DFT results

DFT-HSE06 run on Ag2LiPS4 (#121), S-site As (AsS) finished: ε(0/+1) − Ev = 0.24 eV, Ec − ε(0/+1) = 2.53 eV, ε(-1/0) − Ev = 1.44 eV, Ec − ε(-1/0) = 1.33 eV
r2SCAN+U run on Ni0.875Ge0.125O (#225), disordered solid solution finished: mean absolute spin magnetic moment within Ni atomic spheres = 1.65 Bohr magnetons
DFT-HSE06 run on VTiY2O6 (#14), (010)-oriented surface, outermost layer O, subsurface O and Y, from the bulk band edges finished: EA = 2.45 eV
PBE0 run on cubic In2O3, In-site Ti next to O-site N (TiIn–NO) finished: ε(+2/+3) − Ev = 1.48 eV, ε(0/+2) − Ev = 2.17 eV
r2SCAN with HSE06 band edges run on Mo3BaO10 (#14), native O interstitial (O_i), in the growth that favours it most finished: formation energy with the Fermi level at midgap = 2.28 eV
r2SCAN with HSE06 band edges run on Zn2Si2AsP3 (#5), Si vacancy (VSi) (remark: further charges may be stable) finished: 300 K emission peak width (FWHM) for capture of a CBM electron by the +1 charge state = 0.38 eV
r2SCAN+rVV10 run on Te0.933O0.067 (#152), disordered solid solution (remark: The cell didn't keep the structure that is given, since its atoms moved up to 0.9 Å from their sites, so its values are those of a distorted form) finished: volume per atom = 33.1 Å^3/atom
DD-RSH-CAM run on AgIn2PSe2 (I-4m2), N on Se's site (remark: further charges may be stable) finished: ε(-1/0) − Ev = 0.64 eV, Ec − ε(-1/0) = 0.47 eV
r2SCAN+rVV10 with HSE06 band edges run on Sn2Mg2As3P (#5), P vacancy (VP) finished: ε(0/+1) − Ev = 0.63 eV, Ec − ε(0/+1) = 0.86 eV, ε(-1/0) − Ev = 0.85 eV, Ec − ε(-1/0) = 0.63 eV
DFT-r2SCAN run on ZrTaSb (I4/mmm), (101) surface, ending in Sb over Ta and, on the other side, ending in Zr over Ta finished: average surface energy of the two slab faces = 1.89 J/m², average tensile surface stress (τ11 + τ22)/2 = 1.3 N/m
DFT-HSE06 run on BaDy2PdO5 (P4/mbm), (100) surface, ending in Dy over 2 O, from the bulk band edges (remark: 4f levels left out) finished: EA = -0.11 eV
r2SCAN+rVV10 run on CuIn3P2Te2 (P-4m2), (114) surface, ending in CuIn3P2Te2 over CuIn3P2Te2 finished: azimuthally averaged tensile surface stress = 0.4 N/m